Holes in C4H6N11NaO2 (space group C2/c, monoclinic) was studied in HSE06 + spin-orbit coupling, where its Seebeck coefficient at 900 K and a carrier concentration of 1e+18 cm⁻³ equals 728 uV/K, its Seebeck coefficient at 900 K and a carrier concentration of 1e+19 cm⁻³ equals 530 uV/K, its Seebeck coefficient at 900 K and a carrier concentration of 1e+20 cm⁻³ equals 332 uV/K and its Seebeck coefficient at 900 K and a carrier concentration of 1e+21 cm⁻³ equals 130 uV/K.